DFT results

According to r²SCAN, interstitial oxygen close to the interface of amorphous Al2O3 with the (001) face of In2O3 in the bixbyite structure (interface 2, depth 0.4 Å into a-Al2O3, CN(Al) = 2 and CN(In) = 1 for charge +2, CN(Al) = 4 for charge -2) (remark: one site in one model; one charge is only metastable; the defect moves or rebonds away from this site; its depth differs with its charge; the same calculation in HSE06 missed its lab check) has a transition level above valence band of bixbyite In2O3 (-1/-2) of 1.73 eV.